formula  system  theory  remark  q_In (IAO, ground state) [e]
bilayer model 2 of a-SiO$_2$ on top of a-InGaZnO$_4$  In atom (bonded to 5 O at 2.07 to 2.23 Å; 4.9 Å into the amorphous InGaZnO4 from the interface) in a stack  HSE06  one small model of the interface  1.23